Formula; Symmetry; Theory; Remark; Formation energy referenced to the Amm2 phases of Sc3RhGaAl2Ge2 and Sc3RhGaAl2Sn2 [meV atom⁻¹]
Sc3RhGaAl2SnGe; Pm; AM05; doubtful: it includes the strain energy of another functional's geometry; 7.757